Computed values

formula	case	functional	remark	vibrational frequency in the harmonic approximation [cm^-1]
Q³ α-cristobalite SiO2(101) surface (4.9 SiOH nm⁻²)	band of the bend of OH bonded to In and Si (one mode per cell) at the reacting site before the step In-O-H* + HfCl4 → In-O-HfCl3* + HCl (earlier: InMe3 binds at O-H and loses Me as CH4, then H2O replaces the grafted group's Me with OH, releasing CH4 (twice)), cell area 1.6 nm²	rev-vdW-DF2	such values missed their lab check in r2SCAN+rVV10	1113